DFT results

Calculations on TiMoCo4 (F-43m) with GGA-PBE (remark: doubtful: it includes the strain energy of another functional's geometry) yield a formation energy per atom of -0.06 eV/atom.